rhombohedral CsGeCl3 (R3m) was studied in r2SCAN meta-GGA, where its electronic part of the relative permittivity at the r²SCAN level equals 3.91.
Within rev-vdW-DF2, YBiTe$_3$ (No. 160) is found to have a net magnetic moment μ of 0.0 μB per atom.
LuAl3C3 (P63/mmc) was studied in r2SCAN meta-GGA, where its cell volume per atom equals 12 Å^3/atom.
Within r2SCAN meta-GGA, BaWO$_4$ (No. 63) is found to have a net magnetic moment μ of 0.0 μB per atom.
SmRhBi (F-43m) was studied in DFT (PBE) (remark: 4f moments left out), where its net magnetic moment μ equals 0.0 μB per atom.
FeOF (No. 187) was studied in r2SCAN+U, where its formation enthalpy equals -2.0 eV/atom.
Na$_2$CaTa$_2$O$_7$ (No. 139) was studied in r2SCAN+rVV10, where its shear modulus of elasticity equals 60.9 GPa and its Young's modulus equals 158 GPa.
SrZrTeO6 (P312) was studied in r2SCAN meta-GGA, where its net magnetic moment μ equals 0.0 μB per atom.
CsFeO$_2$ (No. 92) (transition: Néel) was studied in r2SCAN+U fit to orders, Monte Carlo, where its T_N from exchange constants fitted to spin-configuration energies equals 850 K.
Within r2SCAN+rVV10, PaOsSe$_4$ (No. 10) is found to have a cell volume per atom of 24 Å^3/atom.
Th$_7$Fe$_3$ (No. 186) was studied in r2SCAN meta-GGA, where its largest atomic magnetic moment equals 1.01 Bohr magnetons, its magnetic polarization J equals 0.00 T, its absolute spin polarisation at the Fermi level equals 0.0 % and its energetic preference for ferromagnetism over the lowest-lying alternative ordering equals -5 meV per magnetic atom.
Within HSE06 hybrid DFT, AgI (No. 194) is found to have a calculated band gap of 1.4 eV. When AgI (cubic) is measured, the band gap is 2.8 eV.
Within r2SCAN+rVV10, RbRuIF5 (P21/m) is found to have a formation enthalpy of -2.1 eV/atom.
LaSc4Al5 (R-3m) (no spin) was studied in r2SCAN meta-GGA, where its shear modulus of elasticity equals 38 GPa and its Young's modulus equals 98 GPa.
Cs$_3$NiO$_3$ (No. 63) was studied in r2SCAN meta-GGA, where its cell volume per atom equals 25 Å^3/atom.
Within r2SCAN meta-GGA, BaThS$_5$ (No. 47) is found to have a formation enthalpy of -1.6 eV/atom.